- intermetallic Zr$_2$V$_3$Ir [#194], (10$\bar{1}$0) face, 8.9 Å slab: HSE06 work function φ 3.5 eV
- ScRu$_2$P$_2$ (scandium ruthenium phosphide) [#139], (100) face, 7.9 Å slab: r2SCAN+SOC work function φ 4.5 eV